First-principles data

2H-MoS2 (P63/mmc) with Sb on 2.08% of the S sites (7.7×10²⁰ cm⁻³), bulk layered crystal, periodic array of neutral dopants, at the undoped r2SCAN+rVV10 lattice, no spin-orbit coupling by TASK on r²SCAN+rVV10 geometries (remark: not checked against measurements) => band velocity relative to the undoped band's (corrected for the array's band folding, at the Fermi surface) 0.85, spectral weight kept by the unfolded band (at the Fermi surface) 77 %, share of the band on Sb (at the Fermi surface) 6.4 %, share of the band on the replaced atom before doping (at the Fermi surface) 0.7 %
V-doped Ge (Fd-3m, 3.4×10²⁰ cm⁻³, 0.781 at.% substitutional V), periodic array of neutral dopants, at the undoped r2SCAN lattice, no spin-orbit coupling, conduction band edge taken at L by r²SCAN (remark: not checked against measurements) => band velocity relative to the undoped band's (corrected for the array's band folding, at the Fermi surface) 0.87, spectral weight kept by the unfolded band (at the Fermi surface) 91 %, share of the band on V (at the Fermi surface) 6.3 %, share of the band on the replaced atom before doping (at the Fermi surface) 0.8 %
GaAlAs₂ (space group P-4m2) in which Mg replaces 6.25% of the Al atoms (6.8×10²⁰ cm⁻³), ordered alloy, periodic array of neutral dopants, at the undoped r2SCAN lattice, no spin-orbit coupling by HSE06 on r²SCAN geometries (remark: not checked against measurements) => band velocity relative to the undoped band's (corrected for the array's band folding, at the Fermi surface) 0.97, spectral weight kept by the unfolded band (at the Fermi surface) 94 %, share of the band on Mg (at the Fermi surface) 0.7 %, share of the band on the replaced atom before doping (at the Fermi surface) 0.5 %
GaP (F-43m) with Cd replacing 1.56% of the Ga atoms (3.9×10²⁰ cm⁻³), periodic array of neutral dopants, at the undoped r2SCAN lattice, no spin-orbit coupling by r²SCAN (remark: not checked against measurements) => band velocity relative to the undoped band's (corrected for the array's band folding, at the Fermi surface) 0.92, spectral weight kept by the unfolded band (at the Fermi surface) 82 %, share of the band on Cd (at the Fermi surface) 3.5 %, share of the band on the replaced atom before doping (at the Fermi surface) 0.4 %
2H-MoSe₂ (P63/mmc) substitutionally doped with antimony to 6.7×10²⁰ cm⁻³ (2.08% of the selenium sites), bulk layered crystal, periodic array of neutral dopants, at the undoped r2SCAN+rVV10 lattice, no spin-orbit coupling by HSE06 on r²SCAN+rVV10 geometries (remark: not checked against measurements) => band velocity relative to the undoped band's (corrected for the array's band folding, at the Fermi surface) 0.92, spectral weight kept by the unfolded band (at the Fermi surface) 72 %, share of the band on Sb (at the Fermi surface) 7.3 %, share of the band on the replaced atom before doping (at the Fermi surface) 0.5 %
InSb (F-43m) with Y replacing 3.12% of the In atoms (4.5×10²⁰ cm⁻³), periodic array of neutral dopants, at the undoped r2SCAN+rVV10 lattice, no spin-orbit coupling by TASK on r²SCAN geometries (remark: not checked against measurements) => band velocity relative to the undoped band's (corrected for the array's band folding, conduction band, at the level that one electron per dopant would reach) 0.98, spectral weight kept by the unfolded band (conduction band, at the level that one electron per dopant would reach) 93 %, share of the band on Y (conduction band, at the level that one electron per dopant would reach) 1.1 %, share of the band on the replaced atom before doping (conduction band, at the level that one electron per dopant would reach) 1.5 %
SiGe (F-43m) at 6.25% Be occupancy of the Ge site (1.5×10²¹ Be atoms per cm³), ordered alloy, periodic array of neutral dopants, at the undoped r2SCAN lattice, no spin-orbit coupling by HSE06 on r²SCAN geometries (remark: not checked against measurements) => band velocity relative to the undoped band's (corrected for the array's band folding, at the Fermi surface) 1, spectral weight kept by the unfolded band (at the Fermi surface) 84 %, share of the band on Be (at the Fermi surface) 3.7 %, share of the band on the replaced atom before doping (at the Fermi surface) 3.7 %
3.0×10²¹ cm⁻³ Tl-doped SiC (polytype 4H, P63mc, C-site dopant fraction 6.25%), periodic array of neutral dopants, site beside 4 Si (hexagonal), at the undoped r2SCAN lattice, site symmetry 3m, no spin-orbit coupling by r²SCAN (remark: not checked against measurements; the structure may be peculiar to so small a cell; another form is close in energy, and other methods may prefer it) => band velocity relative to the undoped band's (corrected for the array's band folding, valence band, at the level that one hole per dopant would reach) 0.73, spectral weight kept by the unfolded band (valence band, at the level that one hole per dopant would reach) 63 %, share of the band on Tl (valence band, at the level that one hole per dopant would reach) 0.3 %, share of the band on the replaced atom before doping (valence band, at the level that one hole per dopant would reach) 4.6 %
CdTe (F-43m) with Al replacing 6.25% of the Cd atoms (9.0×10²⁰ cm⁻³), periodic array of neutral dopants, at the undoped r2SCAN+rVV10 lattice, no spin-orbit coupling by HSE06 on r²SCAN geometries (remark: not checked against measurements) => band velocity relative to the undoped band's (corrected for the array's band folding, at the Fermi surface) 1, spectral weight kept by the unfolded band (at the Fermi surface) 88 %, share of the band on Al (at the Fermi surface) 7.7 %, share of the band on the replaced atom before doping (at the Fermi surface) 3.4 %
GaAs (F-43m) with Al replacing 1.56% of the Ga atoms (3.4×10²⁰ cm⁻³), periodic array of neutral dopants, at the undoped r2SCAN lattice, no spin-orbit coupling by TASK on r²SCAN geometries (remark: not checked against measurements) => band velocity relative to the undoped band's (corrected for the array's band folding, conduction band, at the level that one electron per dopant would reach) 1, spectral weight kept by the unfolded band (conduction band, at the level that one electron per dopant would reach) 99 %, share of the band on Al (conduction band, at the level that one electron per dopant would reach) 0.2 %, share of the band on the replaced atom before doping (conduction band, at the level that one electron per dopant would reach) 1.0 %
MgZnO2 (Pmc21) with Al on 6.25% of the Mg sites (1.3×10²¹ cm⁻³), ordered alloy, periodic array of neutral dopants, at the undoped r2SCAN lattice, no spin-orbit coupling by r²SCAN (remark: not checked against measurements) => band velocity relative to the undoped band's (corrected for the array's band folding, at the Fermi surface) 1, spectral weight kept by the unfolded band (at the Fermi surface) 98 %, share of the band on Al (at the Fermi surface) 1.0 %, share of the band on the replaced atom before doping (at the Fermi surface) 0.6 %
α-Ga2O3 (R-3c) with Cl on 1.04% of the O sites (6.5×10²⁰ cm⁻³), periodic array of neutral dopants, at the undoped r2SCAN lattice, no spin-orbit coupling by TASK on r²SCAN geometries (remark: not checked against measurements) => band velocity relative to the undoped band's (corrected for the array's band folding, at the Fermi surface) 1, spectral weight kept by the unfolded band (at the Fermi surface) 99 %, share of the band on Cl (at the Fermi surface) 0.5 %, share of the band on the replaced atom before doping (at the Fermi surface) 0.5 %
diamond (Fd-3m) with Sb on 1.56% of the C sites (2.8×10²¹ cm⁻³), periodic array of neutral dopants, at the undoped r2SCAN lattice, no spin-orbit coupling by HSE06 on r²SCAN geometries (remark: not checked against measurements) => band velocity relative to the undoped band's (corrected for the array's band folding, at the Fermi surface) 0.98, spectral weight kept by the unfolded band (at the Fermi surface) 81 %, share of the band on Sb (at the Fermi surface) 12 %, share of the band on the replaced atom before doping (at the Fermi surface) 1.6 %
3C-SiC (F-43m) with Se on 6.25% of the C sites (3.0×10²¹ cm⁻³), periodic array of neutral dopants, at the undoped r2SCAN lattice, no spin-orbit coupling by TASK on r²SCAN geometries (remark: not checked against measurements) => band velocity relative to the undoped band's (corrected for the array's band folding, at the Fermi surface) 1.02, spectral weight kept by the unfolded band (at the Fermi surface) 73 %, share of the band on Se (at the Fermi surface) 5.0 %, share of the band on the replaced atom before doping (at the Fermi surface) 1.4 %
silicon-doped diamond (Fd-3m, 1.56% of C sites substituted, 2.8×10²¹ cm⁻³), periodic array of neutral dopants, at the undoped r2SCAN lattice, no spin-orbit coupling by LAK on r²SCAN geometries (remark: not checked against measurements) => band velocity relative to the undoped band's (corrected for the array's band folding, conduction band, at the level that one electron per dopant would reach) 1.03, spectral weight kept by the unfolded band (conduction band, at the level that one electron per dopant would reach) 92 %, share of the band on Si (conduction band, at the level that one electron per dopant would reach) 3.3 %, share of the band on the replaced atom before doping (conduction band, at the level that one electron per dopant would reach) 1.6 %
P6₃mc phase of InN with 2.78% of its nitrogen atoms replaced by tellurium (8.9×10²⁰ cm⁻³), periodic array of neutral dopants, at the undoped r2SCAN lattice, no spin-orbit coupling by LAK on r²SCAN geometries (remark: not checked against measurements) => band velocity relative to the undoped band's (corrected for the array's band folding, at the Fermi surface) 1, spectral weight kept by the unfolded band (at the Fermi surface) 94 %, share of the band on Te (at the Fermi surface) 1.2 %, share of the band on the replaced atom before doping (at the Fermi surface) 1.6 %
GaSb (F-43m) at 6.25% Zn occupancy of the Ga site (1.1×10²¹ Zn atoms per cm³), periodic array of neutral dopants, at the undoped r2SCAN+rVV10 lattice, no spin-orbit coupling by r²SCAN (remark: not checked against measurements) => band velocity relative to the undoped band's (corrected for the array's band folding, at the Fermi surface) 1, spectral weight kept by the unfolded band (at the Fermi surface) 93 %, share of the band on Zn (at the Fermi surface) 2.6 %, share of the band on the replaced atom before doping (at the Fermi surface) 1.5 %
rutile GeO₂:Ti (P42/mnm) with Ti_Ge on 4.17% of Ge sites, 1.5×10²¹ cm⁻³, periodic array of neutral dopants, at the undoped r2SCAN lattice, no spin-orbit coupling by LAK on r²SCAN geometries (remark: not checked against measurements) => band velocity relative to the undoped band's (corrected for the array's band folding, conduction band, at the level that one electron per dopant would reach) 0.94, spectral weight kept by the unfolded band (conduction band, at the level that one electron per dopant would reach) 94 %, share of the band on Ti (conduction band, at the level that one electron per dopant would reach) 1.1 %, share of the band on the replaced atom before doping (conduction band, at the level that one electron per dopant would reach) 2.4 %
MgZnO2 (Pmc21) with In on 3.12% of the Zn sites (6.6×10²⁰ cm⁻³), ordered alloy, periodic array of neutral dopants, at the undoped r2SCAN lattice, no spin-orbit coupling by TASK on r²SCAN geometries (remark: not checked against measurements) => band velocity relative to the undoped band's (corrected for the array's band folding, at the Fermi surface) 0.93, spectral weight kept by the unfolded band (at the Fermi surface) 73 %, share of the band on In (at the Fermi surface) 17 %, share of the band on the replaced atom before doping (at the Fermi surface) 1.1 %
InAlP2 (P-4m2) with O on 1.56% of the P sites (3.4×10²⁰ cm⁻³), ordered alloy, periodic array of neutral dopants, at the undoped r2SCAN lattice, no spin-orbit coupling by LAK on r²SCAN geometries (remark: not checked against measurements) => band velocity relative to the undoped band's (corrected for the array's band folding, conduction band, at the level that one electron per dopant would reach) 0.98, spectral weight kept by the unfolded band (conduction band, at the level that one electron per dopant would reach) 92 %, share of the band on O (conduction band, at the level that one electron per dopant would reach) 0.5 %, share of the band on the replaced atom before doping (conduction band, at the level that one electron per dopant would reach) 0.6 %
c-BN:Sn (F-43m) with Sn_B on 6.25% of B sites, 5.3×10²¹ cm⁻³, periodic array of neutral dopants, at the undoped r2SCAN lattice, no spin-orbit coupling by HSE06 on r²SCAN geometries (remark: not checked against measurements) => band velocity relative to the undoped band's (corrected for the array's band folding, at the Fermi surface) 0.88, spectral weight kept by the unfolded band (at the Fermi surface) 76 %, share of the band on Sn (at the Fermi surface) 18 %, share of the band on the replaced atom before doping (at the Fermi surface) 4.0 %
wurtzite CdS (P63mc) with Al on 1.39% of the Cd sites (2.8×10²⁰ cm⁻³), periodic array of neutral dopants, at the undoped r2SCAN+rVV10 lattice, no spin-orbit coupling by LAK on r²SCAN geometries (remark: not checked against measurements) => band velocity relative to the undoped band's (corrected for the array's band folding, at the Fermi surface) 1, spectral weight kept by the unfolded band (at the Fermi surface) 98 %, share of the band on Al (at the Fermi surface) 0.5 %, share of the band on the replaced atom before doping (at the Fermi surface) 0.7 %
P6₃mc phase of InN with 2.78% of its indium atoms replaced by germanium (8.9×10²⁰ cm⁻³), periodic array of neutral dopants, at the undoped r2SCAN lattice, no spin-orbit coupling by TASK on r²SCAN geometries (remark: not checked against measurements) => band velocity relative to the undoped band's (corrected for the array's band folding, at the Fermi surface) 1, spectral weight kept by the unfolded band (at the Fermi surface) 97 %, share of the band on Ge (at the Fermi surface) 1.2 %, share of the band on the replaced atom before doping (at the Fermi surface) 1.1 %
BP (F-43m) with Se replacing 1.56% of the P atoms (6.7×10²⁰ cm⁻³), periodic array of neutral dopants, at the undoped r2SCAN lattice, no spin-orbit coupling by HSE06 on r²SCAN geometries (remark: not checked against measurements) => band velocity relative to the undoped band's (corrected for the array's band folding, at the Fermi surface) 0.98, spectral weight kept by the unfolded band (at the Fermi surface) 93 %, share of the band on Se (at the Fermi surface) 3.0 %, share of the band on the replaced atom before doping (at the Fermi surface) 1.0 %
niobium-doped rutile GeO₂ (P42/mnm), 2.08% Ge-site substitution, 7.5×10²⁰ cm⁻³, periodic array of neutral dopants, at the undoped r2SCAN lattice, no spin-orbit coupling by TASK on r²SCAN geometries (remark: not checked against measurements) => band velocity relative to the undoped band's (corrected for the array's band folding, conduction band, at the level that one electron per dopant would reach) 0.97, spectral weight kept by the unfolded band (conduction band, at the level that one electron per dopant would reach) 96 %, share of the band on Nb (conduction band, at the level that one electron per dopant would reach) 0.3 %, share of the band on the replaced atom before doping (conduction band, at the level that one electron per dopant would reach) 1.2 %
MgZnO2 (Pmc21) with In on 6.25% of the Zn sites (1.3×10²¹ cm⁻³), ordered alloy, periodic array of neutral dopants, at the undoped r2SCAN lattice, no spin-orbit coupling by r²SCAN (remark: not checked against measurements) => band velocity relative to the undoped band's (corrected for the array's band folding, at the Fermi surface) 0.97, spectral weight kept by the unfolded band (at the Fermi surface) 80 %, share of the band on In (at the Fermi surface) 19 %, share of the band on the replaced atom before doping (at the Fermi surface) 1.9 %
GaSb (F-43m) with Ge on 1.56% of the Sb sites (2.7×10²⁰ cm⁻³), periodic array of neutral dopants, at the undoped r2SCAN+rVV10 lattice, no spin-orbit coupling by r²SCAN (remark: not checked against measurements) => band velocity relative to the undoped band's (corrected for the array's band folding, at the Fermi surface) 0.99, spectral weight kept by the unfolded band (at the Fermi surface) 99 %, share of the band on Ge (at the Fermi surface) 1.3 %, share of the band on the replaced atom before doping (at the Fermi surface) 1.2 %
HfS2 (P-3m1) with V on 4.17% of the Hf sites (6.2×10²⁰ cm⁻³), bulk layered crystal, periodic array of neutral dopants, at the undoped r2SCAN+rVV10 lattice, no spin-orbit coupling by TASK on r²SCAN+rVV10 geometries (remark: not checked against measurements) => band velocity relative to the undoped band's (corrected for the array's band folding, conduction band, at the level that one electron per dopant would reach) 0.93, spectral weight kept by the unfolded band (conduction band, at the level that one electron per dopant would reach) 73 %, share of the band on V (conduction band, at the level that one electron per dopant would reach) 14 %, share of the band on the replaced atom before doping (conduction band, at the level that one electron per dopant would reach) 3.4 %
AlSb (F-43m) with Cd replacing 1.56% of the Al atoms (2.7×10²⁰ cm⁻³), periodic array of neutral dopants, at the undoped r2SCAN+rVV10 lattice, no spin-orbit coupling by LAK on r²SCAN geometries (remark: not checked against measurements) => band velocity relative to the undoped band's (corrected for the array's band folding, at the Fermi surface) 0.90, spectral weight kept by the unfolded band (at the Fermi surface) 78 %, share of the band on Cd (at the Fermi surface) 3.1 %, share of the band on the replaced atom before doping (at the Fermi surface) 0.2 %
InP (F-43m) with Tl replacing 1.56% of the In atoms (3.1×10²⁰ cm⁻³), periodic array of neutral dopants, at the undoped r2SCAN+rVV10 lattice, no spin-orbit coupling by LAK on r²SCAN geometries (remark: not checked against measurements) => band velocity relative to the undoped band's (corrected for the array's band folding, conduction band, at the level that one electron per dopant would reach) 1.02, spectral weight kept by the unfolded band (conduction band, at the level that one electron per dopant would reach) 98 %, share of the band on Tl (conduction band, at the level that one electron per dopant would reach) 10 %, share of the band on the replaced atom before doping (conduction band, at the level that one electron per dopant would reach) 0.9 %